Q: What does RPBE ΔSCF on r2SCAN+rVV10 geometries give for a surface Al atom (bonded to 6 Ru and 4 Al, and to I and Hf of the adsorbate; 0.1 Å below the adsorbate-free surface's top heavy atom; one of 2 alike) beside intact adsorbed HfI4 on clean RuAl(110) surface (surface coverage 1.00 nm⁻²) (remark: its lab check passed, but had no case like this; partly dissociated, with a bond stretched by over 18%)?
A: The aluminum 2p3/2 core-electron binding energy shift (ΔCEBE) from the same level in the substrate is 0.41 eV.

Task: estimate the PBEsol ΔSCF on r2SCAN+rVV10 geometries result for a surface Al atom (bonded to 3 N, and to F of the adsorbate; 0.1 Å below the adsorbate-free surface's top heavy atom) beside intact adsorbed SF6 on clean AlN(10-10) surface (surface coverage 1.08 nm⁻²) (remark: its lab check passed, but had no case like this; at best metastable, as a reacted form is lower).
Answer: aluminum 2p3/2 core-electron binding energy shift (ΔCEBE) from the same level in the substrate 0.85 eV

Task: estimate the r2SCAN ΔSCF on r2SCAN+rVV10 geometries result for a surface Al atom (bonded to 6 Ni and 2 Al, and to Cl of the adsorbate; 0.2 Å above the adsorbate-free surface's top heavy atom; one of 4 alike) beside intact adsorbed MoCl5 on clean NiAl(110) surface (surface coverage 1.08 nm⁻²) (remark: its lab check passed, but had no case like this; may be in another magnetic state).
Answer: aluminum 2p3/2 core-electron binding energy shift (ΔCEBE) from the same level in the substrate -0.38 eV, Al 2p3/2 BE shift from the substrate line (initial-state part only) 0.49 eV and relaxation contribution to the Al 2p3/2 chemical shift with respect to the substrate peak -0.87 eV

Task: estimate the r2SCAN ΔSCF on r2SCAN+rVV10 geometries result for a surface Al atom (bonded to 3 O, and to F of the adsorbate; 0.6 Å above the adsorbate-free surface's top heavy atom) beside intact adsorbed WF6 on bare α-Al2O3(0001) (coverage 0.73 per nm²) (remark: its lab check passed, but had no case like this; partly dissociated, with a bond stretched by over 18%; at best metastable, as a reacted form is lower; a bond of the surface opens).
Answer: aluminum 2p3/2 core-electron binding energy shift (ΔCEBE) from the same level in the substrate 0.76 eV, Al 2p3/2 BE shift from the substrate line (initial-state part only) 0.27 eV and relaxation contribution to the Al 2p3/2 chemical shift with respect to the substrate peak 0.49 eV

Task: estimate the PBEsol ΔSCF on r2SCAN+rVV10 geometries result for an Al atom (bonded to 3 O, and to O of the surface) of intact adsorbed Al(OMe)3 on α-cristobalite SiO2(101) surface with 4.9 single silanol groups per nm² (surface coverage 0.61 nm⁻²) (remark: not checked against measurements).
Answer: core-level Al 2p3/2 binding-energy shift (relative to Al bonded to 3 O in gaseous Al(OMe)3) -0.61 eV